Calculated properties

Crystal, Case, Functional, Remark, Result
the reaction Co(PF3)* → Co* + PF3* on Al/Co-terminated CoAl(110), -, r2SCAN+rVV10//rev-vdW-DF2, this method puts whole depositions too far uphill; the energy of spin polarization is rev-vdW-DF2's; the program warned about an electronic state; the slab's lower magnetic state isn't used, reaction energy (each species adsorbed separately) -0.65 eV
F-covered Au(111) (0.9 F atoms per nm² on the terrace), "etch step *AuF2 + *F → AuF3(g) (the Au is an adatom, and takes F from the terrace), 1.16 nm² cell", r2SCAN+rVV10, not checked against measurements, "reaction energy (to the separated products) 3.83 eV; reaction energy (to the adsorbed products, before desorption) 0.76 eV; desorption energy of the gaseous product 3.07 eV"
"H-precovered Si0.75Ge0.25(001)-(2×1), reaction site excepted, under −1.0% epitaxial strain to match Si", "reaction Cl* + H* → HCl(g) (recombinative desorption) at the two atoms of one dimer (Ge-Cl and Ge-H), 2.36 nm² cell", HSE06-D3(BJ)//r2SCAN+rVV10, not checked against measurements; one random arrangement of the alloy, "reaction energy (to the separated products) 2.15 eV; reaction energy (to the adsorbed products, before desorption) 1.81 eV; desorption energy of the gaseous product 0.33 eV"
the reaction cyclo[CH2CHCHCHCHCH]* → C6H6* + H* on Al-terminated Al3Ti(110), -, r2SCAN+rVV10//rev-vdW-DF2, not checked against measurements, reaction energy (each species adsorbed separately) -0.34 eV
CH3C(O)NC(a) → CH3CO(a) + CN(a) on the rhodium (111) surface, -, optB88-vdW//rev-vdW-DF2, not checked against measurements, reaction energy (each species adsorbed separately) 0.35 eV
surface dissociation step CH2C(N)NH2* + * → CH2C(N)NH* + H* on Ni/Si-terminated NiSi(111), -, RPBE//rev-vdW-DF2, not checked against measurements, reaction energy (each species adsorbed separately) -0.26 eV
the reaction RuCp(CO)2* → RuCp(CO)* + CO* on Ru(10-15), -, rev-vdW-DF2, this method puts whole depositions too far uphill, reaction energy (each species adsorbed separately) -0.68 eV
surface reaction IrF6(ads) + SiH3(ads) → IrF5(ads) + SiH3F(ads) on Si-terminated IrSi(011) (lattice parameters b < a < c), -, optB88-vdW//rev-vdW-DF2, this method puts whole depositions too far uphill, reaction energy (each species adsorbed separately) -1.10 eV
the reaction Mo(N(CH3)2)* → Mo* + N(CH3)2* on Si-terminated Mo3Si(110), -, rev-vdW-DF2, this method puts whole depositions too far uphill, reaction energy (each species adsorbed separately) 0.46 eV
hydroxylated monoclinic ZrO2(-111) facet bearing 4.5 bridging OH groups per square nanometer, "reaction C4H10O3P* + H2O → BuPO3H2 + OH* at a full inhibitor layer of butylphosphonic acid (bound by BuPO3H2 + OH* → PC4H10O3* + H2O; 4.5 per nm²), 1.33 nm² cell", rev-vdW-DF2//r2SCAN+rVV10, r2SCAN+rVV10 missed its lab check on layers' densities and losses; the reference surface relaxed to a lower form, reaction energy (from the separated reactants to the adsorbed products) 0.35 eV
bond scission in CH3CH2CH* yielding CH3CH2C* + H* on hexagonal MoSi2(10-11) terminated by Si atoms, -, optB88-vdW//rev-vdW-DF2, not checked against measurements, reaction energy (each species adsorbed separately) 0.25 eV
reaction MoO(acac)2(OH)* → MoO(acac)2* + OH* on Mo(110), acac: acetylacetonate, RPBE//rev-vdW-DF2, this method puts whole depositions too far uphill, reaction energy (each species adsorbed separately) -0.69 eV